Computed values

Crystal	Space group	System	Method	Remark	Result
trigonal lithium metaniobate	-	tin replacing niobium, 1 in 8	GGA-PBE	doubtful	total spin magnetic moment of the cell 1 μB
ordered Ge0.0625Si0.9375	Cm, No. 8	neutral missing silicon atom (site 7 of 15), 48-atom cell	HSE	doubtful	total spin magnetic moment of the cell 1.998 μB
KNi2Se2	I4/mmm, No. 139	neutral nickel on the selenium site, 25-atom cell	DFT-LDA	doubtful: the cell's symmetry or starting geometry may have kept it from a lower structure	total spin magnetic moment of the cell 0.015 μB; largest local magnetic moment (spin contribution) 0.001 μB
trisodium antimonide (Na3Sb)	Cmcm, No. 63	neutral native antimony interstitial, under -1.2% of biaxial strain in the (11-20) plane, 32-atom cell	GGA-PBEsol	doubtful	total spin magnetic moment of the cell 0.249 μB; largest local magnetic moment (spin contribution) 0.047 μB
ordered InSe0.75S0.25	P3m1, No. 156	arsenic replacing sulfur, 1 in 4	DFT-LDA	doubtful: the moment doesn't fit the electron count, so bands are partly filled on this k-mesh	total spin magnetic moment of the cell 0.549 μB; largest local magnetic moment (spin contribution) 0.107 μB
KNaSe	F-43m	Sr substituting for K, 25% Sr	RPBE	doubtful	total spin magnetic moment of the cell 0.481 μB; largest local magnetic moment (spin contribution) 0.145 μB
H2Mg2SiO5	Cm, No. 8	neutral missing hydrogen atom (site 1 of 2), 40-atom cell	GGA-PBEsol	-	total spin magnetic moment of the cell 1 μB
Ga2AlN3	P63mc	neutral Ga vacancy (site 2 of 2), 36-atom cell	DFT-LDA	-	total spin magnetic moment of the cell 3 μB; largest local magnetic moment (spin contribution) 0.270 μB
Cs2HfCl6	Fm-3m	Se substituting for Cl, 1 in 24	GGA-PBE	-	total spin magnetic moment of the cell 1 μB; largest local magnetic moment (spin contribution) 0.485 μB
GaAl5N6	R3, No. 146	neutral missing nitrogen atom (site 4 of 4), 48-atom cell	GGA-PBE	-	total spin magnetic moment of the cell 0.999 μB; largest local magnetic moment (spin contribution) 0.185 μB
potassium lutetium sulfide (KLuS2)	C2/m, No. 12	phosphorus replacing sulfur, under -1.5% of biaxial strain in the (10-10) plane, 1 in 18	GGA-PBEsol	-	total spin magnetic moment of the cell 0.925 μB; largest local magnetic moment (spin contribution) 0.329 μB
BN	F-43m	Zn substituting for B, 1 in 27	LDA+U	doubtful	total spin magnetic moment of the cell 0.409 μB; largest local magnetic moment (spin contribution) 0.035 μB
GeSi6	Cm, No. 8	neutral missing silicon atom (site 1 of 12), 42-atom cell	DFT-LDA	doubtful	total spin magnetic moment of the cell 0.007 μB
CsKHCl	P4mm	Se substituting for Cl, 1 in 8	r²SCAN+D3(BJ)	-	total spin magnetic moment of the cell 1 μB; largest local magnetic moment (spin contribution) 0.156 μB
ordered AlP0.25As0.75	Pmm2, No. 25	neutral aluminum on the phosphorus site, under -2.4% of biaxial strain in the (001) plane, 32-atom cell	GGA-PBE	doubtful	total spin magnetic moment of the cell 0.177 μB; largest local magnetic moment (spin contribution) 0.060 μB
A15 vanadium-gallium	-	mercury replacing gallium, 25% Hg	GGA-PBE	doubtful	total spin magnetic moment of the cell 0.001 μB